Simulation summary

the intermediate in the aqueous cleavage of the Si-C bond of SiF3-CH=CH2 (a cluster model of a low-k film, as made or after a plasma) by HF, 3 further explicit waters, etchant at 1 mol/L, associative path; at this point: adduct
functional: ωB97M-V/SMD//B3LYP-D4
Wiberg bond order (WBO) of the silicon–carbon bond to the leaving group: 0.76
IAO net charge q(Si) of the central atom: 1.94 e
IAO partial charge of the leaving carbon atom: -0.63 e

first intermediate in the aqueous cleavage of the Si-C bond of SiF3-CF3 (a cluster model of a low-k film, as made or after a plasma) by HF2⁻, 3 further explicit waters, etchant at 1 mol/L, associative path; at this point: adduct
functional: ωB97M-V/SMD//B3LYP-D4
Wiberg bond order (WBO) of the silicon–carbon bond to the leaving group: 0.62
IAO net charge q(Si) of the central atom: 1.94 e
IAO partial charge of the leaving carbon atom: 0.54 e